Calculated properties

1. rocksaline MoMgN2, Ge dopant on a N site (Ge_{N}), 1 in 16: HSE06 calculated largest eigenvalue gap in the neighborhood of the Fermi level 0.341 eV, calculated ε(lowest unoccupied) − ε(highest occupied) 0.000 eV
2. Zr4Ti3N7 (zirconium titanium nitride) in P-1, neutral N-site vacancy (V_{N}) (next to 6 Zr), 28-atom cell, from the pure elements: PBEsol ΔEf 3.4 eV
3. intermetallic Sr2Ni3 in Immm, (100) face, 8.4 Å film: HSE06 work function Φ 2.6 eV
4. Ga3BN2P2 in P3m1, neutral N-site vacancy (V_{N}) (next to 4 Ga), 32-atom cell: HSE06 density of states within about 0.4 eV of the Fermi energy 0.082 states/eV per atom